Calculated properties

r²SCAN gives V$_4$Mo$_3$ (R$\bar{3}$, rhombohedral) a density of 8.20 g/cm³, an energy above competing phases of 19 meV/atom, a cohesive energy of 5.19 eV/atom and a states at Fermi level of 0.91 per eV per atom.